DFT (r2SCAN) gives the (107) surface of TaAs (I41md) a surface energy of 2.15 J/m2. hybrid DFT (HSE06) predicts that MgHgSi2P4 (I-4) has a calculated least direct gap of 2.19 eV. DFT (r2SCAN) predicts that triclinic Ti3Zr12AuPb16O48 (P1) (remark: the magnetic order is undecided) has a magnetic moment of 0.01 μB/atom. DFT (r2SCAN) predicts that trigonal AlCo2 (P-3m1) has a magnetic moment of 0.96 μB/atom. DFT (r2SCAN) predicts that Sc6GaSi2 (P-62m) has a density of 3.53 g/cm³, an energy above competing phases of 34 meV/atom, a cohesive energy of 4.66 eV/atom and a states at Fermi level of 0.43 per eV per atom. DFT (r2SCAN) gives the (11-23) surface of Zr2MnFe3 (R-3m) a work function of 3.73 eV. r2SCAN+U predicts that Rh2O3(II)-type Fe2O3 (210) (Pbcn) has a surface energy of 1.27 J/m2. When Fe2O3 (R-3c) is measured, the mean surface energy is 1.357 J/m². the Bethe-Salpeter equation (on r2SCAN's bands) gives orthorhombic V2SrO6 (Pnma) (gap: HSE06) a binding energy of the lowest singlet exciton by the Bethe-Salpeter equation of 1.613 eV, a height of the first bright exciton above the lowest singlet of 616 meV, a separation of the lowest singlet from the first that isn't dark of 112 meV, a total oscillator strength of the first bright exciton of 0.46 per nm³, a best-polarised oscillator strength of the first bright exciton of 1.4 per nm³ and a height of the lowest singlet exciton above the lowest triplet of 167.6 meV. DFT (r2SCAN) predicts that tetragonal Cu3Zr4 (I4/mmm) (no spin) has a formation energy of -0.10 eV/atom. DFT (r2SCAN) predicts that Sn2Te3O8 (Cmcm) has a density of 5.62 g/cm³, an energy above competing phases of 231 meV/atom and a cohesive energy of 3.90 eV/atom. DFT (r2SCAN) predicts that monoclinic HfGa24Ge5O48 (101) (P2/m) has a surface energy of 0.87 J/m2. DFT (r2SCAN) predicts that trigonal Bi2CuNi (02-21) (P-3m1) (no spin) has a work function of 4.24 eV. DFT (r2SCAN) gives the (061) surface of Hf3Zr6O (Cmc21) a surface energy of 1.85 J/m2. DFT (r2SCAN) predicts that hexagonal WC (P-6m2) (no spin) has a formation energy of -0.18 eV/atom. When WC (simple hexagonal metal sublattice, P-6m2) is measured, the formation enthalpy is -41 kJ/mol (298 K). r2SCAN+rVV10 predicts that monoclinic AlGaCu2Te4 (C2) has a density of 5.65 g/cm³, an energy above competing phases of 0 meV/atom and a cohesive energy of 3.49 eV/atom. an estimate of Ce³⁺'s light (r2SCAN+U ΔSCF and a learned potential's force constants) gives monoclinic MgSrP2O7 (P2_1/c) an estimated Stokes shift of Ce³⁺ of 0.43 eV and an estimated width of each of Ce³⁺'s two emission bands at 300 K of 257 meV. DFT (r2SCAN) predicts that BaMg2Pt (Cmcm) has a volume of 26.8 Å³/atom. r2SCAN+U gives triclinic Zn8Fe4SbO32P7 (P1) a volume of 12.4 Å³/atom. r2SCAN+rVV10 gives tetragonal ZrK4S4 (P4_2/nmc) an elongation of the equilibrium shape of 1.87, a flatness of the equilibrium shape of 1, a share of the equilibrium shape on its main form of face of 73 %, a mean surface energy of the equilibrium shape of 0.29 J/m², a formation energy of a 5 nm particle of -1.517 eV per atom and a sphericity of the equilibrium shape of 0.83. DFT (r2SCAN) predicts that B in an interstitial position (B_{i}) in tetragonal Al5RhSc (P4/mmm) has a binding energy of one added B atom of -1.22 eV, a volume that one added B atom takes up of 10.9 Å³ and a change of the cell's net moment with one B atom added of 0.00 μB. DFT (r2SCAN) gives TaPd (P4/nmm) a bulk modulus of 221 GPa. DFT (r2SCAN) predicts that orthorhombic Ni5RbSb3 (Cmcm) has a bulk modulus of 94 GPa. DFT (r2SCAN) predicts that orthorhombic ScMg2O3 (Immm) has a magnetic moment of 0.00 μB/atom. r2SCAN, against HSE06's band edges gives an O vacancy (VO) in trigonal Bi2BaO6 (P-31m) a O vacancy's donor level below the conduction-band bottom of 0.87 eV and a defect's deepest level, from the nearer band edge of 1.03 eV.